{"formula": "NaGaGe2O6", "sg": "#15", "case": "conduction electrons", "xc": "HSE06 + spin-orbit coupling", "thermopower at 900 K for a doping level of 1e+18 cm⁻³ [μV K⁻¹]": -499, "thermopower at 900 K for a doping level of 1e+19 cm⁻³ [μV K⁻¹]": -304, "thermopower at 900 K for a doping level of 1e+20 cm⁻³ [μV K⁻¹]": -129}
{"formula": "As2TeSe2", "sg": "C2/m", "case": "electrons", "xc": "r2SCAN + spin-orbit coupling", "remark": "The undoped crystal's own electrons and holes change the coefficient by 10 μV/K or more up to 10¹⁹ per cm³ at 900 K, and the second set's often at heavier doping and lower temperature too. Those values hang on the gap, and on giving electrons and holes the same relaxation time. r2SCAN usually makes a gap too narrow. HSE06 gives these bands a gap of 0.91 eV", "thermopower at 900 K for a doping level of 1e+18 cm⁻³ [μV K⁻¹]": -335, "thermopower at 900 K for a doping level of 1e+19 cm⁻³ [μV K⁻¹]": -355, "thermopower at 900 K for a doping level of 1e+20 cm⁻³ [μV K⁻¹]": -191, "thermopower at 900 K for a doping level of 1e+21 cm⁻³ [μV K⁻¹]": -99}